| crystal | symmetry | system | theory | result |
|---|---|---|---|---|
| Sr<sub>2</sub>ZrNbO<sub>6</sub> | #123 | initially P4mm | AM05 | density of states within about 0.2 eV of the Fermi energy 0.209 states/eV per atom; total energy with respect to the P4/mmm structure -0.06 meV per atom |
| FeCo<sub>2</sub>NiB<sub>2</sub> | #8 | - | DFT (PBEsol) | density of states within about 0.2 eV of the Fermi energy 1.047 states/eV per atom; DOS spin polarization near E<sub>F</sub> -45.56 %; maximum local spin moment 1.808 μ_B |
| RuMoCN | #187 | - | DFT (PBE) | density of states within about 0.2 eV of the Fermi energy 0.695 states/eV per atom |
| antiperovskite MgCNi<sub>3</sub> | - | uniaxial [001] strain of +0.8% | DFT (PBE) | density of states within about 0.2 eV of the Fermi energy 0.882 states/eV per atom; E<sub>strained</sub> − E<sub>unstrained</sub> 0.561 meV per atom; uniaxial stress (tension positive) 2.041 GPa |